Calculated properties

| formula | space group | case | method | remark | result |
|---|---|---|---|---|---|
| Be4PdZn | F-43m | - | PBE | - | D(E) averaged from about 0.2 eV below to about 0.2 eV above EF 0.170 states/eV per atom |
| TaNbN2 | P-6m2 | -2% biaxial strain in the (0001) plane | PBE | - | D(E) averaged from about 0.2 eV below to about 0.2 eV above EF 0.180 states/eV per atom; mean magnitude of the group velocity on the Fermi surface 3.954 10⁵ m/s; elastic strain energy 21.47 meV per atom; mean in-plane stress σ∥ (positive = tensile) -16.15 GPa |
| rock-salt TaC | Fm-3m | - | RPBE | - | D(E) averaged from about 0.2 eV below to about 0.2 eV above EF 0.324 states/eV per atom; mean magnitude of the group velocity on the Fermi surface 9.403 10⁵ m/s |
| rock-salt TiN | Fm-3m | -1% isotropic strain within the (110) plane | PBE | - | D(E) averaged from about 0.2 eV below to about 0.2 eV above EF 0.418 states/eV per atom; mean magnitude of the group velocity on the Fermi surface 7.080 10⁵ m/s; elastic strain energy 3.387 meV per atom; mean in-plane stress σ∥ (positive = tensile) -5.911 GPa |
| MoRu | P-6m2 | +1.6% biaxial strain in (0001), no Poisson relaxation | PBE | - | D(E) averaged from about 0.2 eV below to about 0.2 eV above EF 1.026 states/eV per atom; mean magnitude of the group velocity on the Fermi surface 4.510 10⁵ m/s; elastic strain energy 15.00 meV per atom; mean in-plane stress σ∥ (positive = tensile) 9.425 GPa |
| CrFeB2 | Pmc21 | - | PBEsol | - | D(E) averaged from about 0.2 eV below to about 0.2 eV above EF 0.741 states/eV per atom; spin polarization near the Fermi level -10.60 %; maximum local spin moment 1.409 Bohr magnetons |
| Cr3Ge | Pm-3m | - | PBEsol | - | D(E) averaged from about 0.2 eV below to about 0.2 eV above EF 1.456 states/eV per atom |
| InB3N4 | Pmm2 | - | PBE+D3(BJ) | - | D(E) averaged from about 0.2 eV below to about 0.2 eV above EF 0.123 states/eV per atom |
| PtCd2 | Fm-3m | - | PBEsol | - | D(E) averaged from about 0.2 eV below to about 0.2 eV above EF 0.313 states/eV per atom; mean magnitude of the group velocity on the Fermi surface 10.49 10⁵ m/s; GH 15.12 GPa; Hill-averaged Young's modulus 43.17 GPa; elastic stiffness c11 118.9 GPa; elastic stiffness c12 88.87 GPa |
| RbAu3BrICl2 | P4/mmm | - | PBEsol | - | D(E) averaged from about 0.2 eV below to about 0.2 eV above EF 0.255 states/eV per atom; elastic stiffness c11 111.7 GPa; elastic stiffness c12 45.25 GPa; elastic stiffness c13 13.92 GPa; elastic stiffness c33 20.57 GPa; elastic stiffness c44 0.14 GPa |
| Si3C | R3m | -3% [0001] uniaxial strain | GFN1-xTB (tight binding) | doubtful: it relaxed to a cell whose proportions differ from the given one's by over 8% | D(E) averaged from about 0.2 eV below to about 0.2 eV above EF 0.069 states/eV per atom; elastic strain energy 10.36 meV per atom; tension-positive uniaxial stress -7.001 GPa |
| Na2YBiSb | P4/nmm | - | PBEsol | - | D(E) averaged from about 0.2 eV below to about 0.2 eV above EF 0.171 states/eV per atom |
| HfRhGe | P-62m | at 8 GPa | r2SCAN | - | D(E) averaged from about 0.2 eV below to about 0.2 eV above EF 0.561 states/eV per atom |
| AgMgAuSn | F-43m | - | rev-vdW-DF2 | - | D(E) averaged from about 0.2 eV below to about 0.2 eV above EF 0.326 states/eV per atom; mean magnitude of the group velocity on the Fermi surface 8.906 10⁵ m/s |
| Ba2HfRuO6 | Fm-3m | - | r2SCAN | - | D(E) averaged from about 0.2 eV below to about 0.2 eV above EF 0.289 states/eV per atom; spin polarization near the Fermi level -100 %; maximum local spin moment 1.430 Bohr magnetons |
| SnAlGe2 | Pmm2 | - | r2SCAN | - | D(E) averaged from about 0.2 eV below to about 0.2 eV above EF 0.364 states/eV per atom; mean magnitude of the group velocity on the Fermi surface 10.03 10⁵ m/s |
| LiHN2O6 | R32 | - | PBE | doubtful | D(E) averaged from about 0.2 eV below to about 0.2 eV above EF 0.483 states/eV per atom |
| BaSrNiAsO6 | F-43m | +3% [001] uniaxial strain | LAK | doubtful | D(E) averaged from about 0.2 eV below to about 0.2 eV above EF 0.173 states/eV per atom |
| PbSi4Ge5 | I-4m2 | - | PW91 | doubtful | D(E) averaged from about 0.2 eV below to about 0.2 eV above EF 0.059 states/eV per atom |
| HfGeN2 | P4/mmm | - | MS2 | - | D(E) averaged from about 0.2 eV below to about 0.2 eV above EF 0.359 states/eV per atom; mean magnitude of the group velocity on the Fermi surface 7.338 10⁵ m/s |
| Ru5Pt3 | P-6m2 | +0.8% isotropic strain within the (0001) plane | PBEsol | - | D(E) averaged from about 0.2 eV below to about 0.2 eV above EF 1.118 states/eV per atom; elastic strain energy 3.166 meV per atom; mean in-plane stress σ∥ (positive = tensile) 4.529 GPa |
| ZrTi3Si4 | Pmmm | +2% [100] uniaxial strain | LDA | - | D(E) averaged from about 0.2 eV below to about 0.2 eV above EF 0.567 states/eV per atom |
| BaPtPb | P-6m2 | - | PBEsol | - | D(E) averaged from about 0.2 eV below to about 0.2 eV above EF 0.630 states/eV per atom; mean magnitude of the group velocity on the Fermi surface 5.495 10⁵ m/s |
| Cu6AlGa | Pmm2 | - | PBEsol | - | D(E) averaged from about 0.2 eV below to about 0.2 eV above EF 0.322 states/eV per atom |
| CuCd | Pm-3m | - | r2SCAN | - | D(E) averaged from about 0.2 eV below to about 0.2 eV above EF 0.247 states/eV per atom |
| Pt2Al3 | P-3m1 | under 5 GPa | WC | - | D(E) averaged from about 0.2 eV below to about 0.2 eV above EF 0.171 states/eV per atom |
| MoReS4 | P-6m2 | in the unit cell of MoReSe4 | LDA | - | D(E) averaged from about 0.2 eV below to about 0.2 eV above EF 0.474 states/eV per atom; maximum local spin moment 0.000 Bohr magnetons |
| TiMoSi2 | Pmn21 | +1.5% shear deformation between [001] and [100] | PBEsol | - | D(E) averaged from about 0.2 eV below to about 0.2 eV above EF 0.492 states/eV per atom; elastic strain energy 0.902 meV per atom; shear stress σs 1.367 GPa |
| Sr2HfFeO6 | Fm-3m | -0.8% biaxial strain in the (001) plane | AM05 | - | D(E) averaged from about 0.2 eV below to about 0.2 eV above EF 0.363 states/eV per atom; spin polarization near the Fermi level -100 %; maximum local spin moment 1.688 Bohr magnetons |
| Hg2SeTe | P4/mmm | - | PW91 | - | D(E) averaged from about 0.2 eV below to about 0.2 eV above EF 0.531 states/eV per atom; mean magnitude of the group velocity on the Fermi surface 6.939 10⁵ m/s |
| cubic TaAgO3 | - | - | PW91 | - | D(E) averaged from about 0.2 eV below to about 0.2 eV above EF 1.319 states/eV per atom |
| Ni4GeSi | P-6m2 | - | PBEsol | - | D(E) averaged from about 0.2 eV below to about 0.2 eV above EF 0.604 states/eV per atom |